{"compound": "monoclinic HfO2", "space_group": "P21/c", "system": "S on O's site next to Sn on Hf's site, charge +1, spin 1/2, on the O site with 3 Hf at a mean 2.08 Å, about C1 symmetry, nucleus: O with 2 Hf at 2.08 to 2.09 Å, 1 Sn at 2.22 Å and 1 S at 2.37 Å, 2.37 Å from the atom with the most spin", "method": "DD-PBE0 on HSE06 geometries", "remark": "this charge is never the stable one", "isotropic hyperfine parameter a for ¹⁷O [MHz]": -55.4, "¹⁷O anisotropic hfi parameter (A∥ − a)/2 [MHz]": -57.8, "¹⁷O quadrupole coupling constant [MHz]": -4.52, "local spin population from Voronoi analysis [electrons]": 0.347}
{"compound": "MgO", "space_group": "Fm-3m", "system": "N on O's site next to Na on Mg's site, charge +3, spin 1/2, about C1 symmetry, nucleus: O with 1 N at 1.36 Å, 3 Mg at 2.12 to 2.34 Å and 1 Na at 2.21 Å, 1.36 Å from the atom with the most spin", "method": "PBEsol on HSE06 geometries", "isotropic hyperfine parameter a for ¹⁷O [MHz]": -7.57, "¹⁷O anisotropic hfi parameter (A∥ − a)/2 [MHz]": -28.6, "¹⁷O quadrupole coupling constant [MHz]": -12.3, "local spin population from Voronoi analysis [electrons]": 0.164}
{"compound": "monoclinic ZrO2", "space_group": "P21/c", "system": "Y on Zr's site next to Y on Zr's site, charge -1, spin 1/2, about C1 symmetry, nucleus: O with 3 Zr at 2.06 to 2.17 Å, 2.69 Å from the atom with the most spin", "method": "r2SCAN on HSE06 geometries", "remark": "this charge is never the stable one; in a test radical the isotropic part was over 25% off the all-electron value", "isotropic hyperfine parameter a for ¹⁷O [MHz]": -18.3, "¹⁷O anisotropic hfi parameter (A∥ − a)/2 [MHz]": -16.2}
{"compound": "alpha-alumina", "system": "La–Zn defect pair (La_Al–Zn_Al), charge 0, spin 1/2, about C1 symmetry, nucleus: O with 4 Al at 1.85 to 1.98 Å, 2.54 Å from the atom with the most spin", "method": "PBEsol on HSE06 geometries", "isotropic hyperfine parameter a for ¹⁷O [MHz]": -3.47, "¹⁷O anisotropic hfi parameter (A∥ − a)/2 [MHz]": -7.66, "¹⁷O quadrupole coupling constant [MHz]": 1.89, "local spin population from Voronoi analysis [electrons]": 0.046}